[r2SCAN meta-GGA] Ti2NbC3 [Pnma, No. 62]: density = 5.90 g/cm³, energy above competing phases = -2 meV/atom, cohesive energy = 7.34 eV/atom, states at Fermi level = 0.25 per eV per atom
[r2SCAN+rVV10] Zn2S3 [P21, No. 4]: density = 3.67 g/cm³, energy above competing phases = 26 meV/atom, cohesive energy = 3.27 eV/atom
[r2SCAN meta-GGA] CuZn2O3 [P2/m]: density = 5.96 g/cm³, energy above competing phases = 101 meV/atom, cohesive energy = 3.81 eV/atom
[r2SCAN+rVV10] MgBeTe2 [Pna21]: density = 4.36 g/cm³, energy above competing phases = 37 meV/atom, cohesive energy = 3.39 eV/atom
[r2SCAN+U] Ti3O5 [C2/c, No. 15]: density = 3.57 g/cm³, energy above competing phases = 102 meV/atom [expt.: Ti3O5 (C2/m): density = 4.21 g/cm³ (298 K)]
[r2SCAN meta-GGA] YScF6 [P21/m, No. 11]: density = 4.48 g/cm³, energy above competing phases = 27 meV/atom, cohesive energy = 6.02 eV/atom
[r2SCAN meta-GGA] Ir4Si3 [Pnma]: density = 13.85 g/cm³, energy above competing phases = 170 meV/atom, cohesive energy = 6.60 eV/atom, states at Fermi level = 0.39 per eV per atom
[r2SCAN meta-GGA] BiNbO4 [P3, No. 143]: density = 4.83 g/cm³, cohesive energy = 5.50 eV/atom [expt.: BiNbO4 (phase not stated): density = 7.297 g/cm³ (from XRD lattice parameters)]
[r2SCAN meta-GGA] Fe3CoAl4 [P1, No. 1]: density = 5.52 g/cm³, energy above competing phases = 92 meV/atom, cohesive energy = 4.36 eV/atom, states at Fermi level = 0.52 per eV per atom
[r2SCAN meta-GGA] SrBeGe [P63/mmc, No. 194]: density = 4.25 g/cm³, energy above competing phases = 30 meV/atom, cohesive energy = 3.61 eV/atom, states at Fermi level = 0.20 per eV per atom
[r2SCAN meta-GGA] Cu2RhO2F [C2/m, No. 12]: density = 6.37 g/cm³, energy above competing phases = 62 meV/atom, cohesive energy = 4.23 eV/atom
[DFT (PBEsol)] Ir2OsO6 [P42/mnm, No. 136]: density = 11.76 g/cm³, energy above competing phases = -9 meV/atom, states at Fermi level = 0.33 per eV per atom
[r2SCAN meta-GGA] NbMnSb [F-43m, No. 216]: density = 7.96 g/cm³, energy above competing phases = 121 meV/atom, cohesive energy = 4.22 eV/atom, states at Fermi level = 0.34 per eV per atom
[r2SCAN meta-GGA] LuTaRu4Sn2 [P4/mmm, No. 123]: density = 12.59 g/cm³, energy above competing phases = -106 meV/atom, cohesive energy = 6.03 eV/atom, states at Fermi level = 0.02 per eV per atom
[r2SCAN meta-GGA] Ni15S32 [C2/m]: density = 4.25 g/cm³, energy above competing phases = 19 meV/atom, cohesive energy = 3.89 eV/atom, states at Fermi level = 0.08 per eV per atom
[r2SCAN+U] HgNi4O5 [P63/mmc, No. 194]: density = 8.16 g/cm³, energy above competing phases = 22 meV/atom